## chromium manganese oxide (CrMnO4) in Cmmm, no. 65, neutral vacant Cr site (Va_Cr), vs. pure elements, 24 atoms/cell
DFT (PBEsol) results
remark: doubtful: it includes the strain energy of another functional's geometry
formation energy E_f: 6.6 eV

## TaNbCN in P3m1, no. 156, neutral C self-interstitial (C_i), vs. pure elements, 36 atoms/cell
r2SCAN meta-GGA results
formation energy E_f: 0.8 eV

## GaSe (gallium selenide), neutral vacant Ga site (Va_Ga) in a sheet, Se-rich limit, 32-atom supercell
DFT-LDA results
remark: doubtful: it includes the strain energy of another functional's geometry
formation energy E_f: 1.6 eV

## SnGeSSe in R3m, no. 160, neutral Se on the Sn site (Se_Sn), vs. pure elements, 28 atoms/cell
DFT-LDA results
remark: doubtful: it includes the strain energy of another functional's geometry
formation energy E_f: 1.6 eV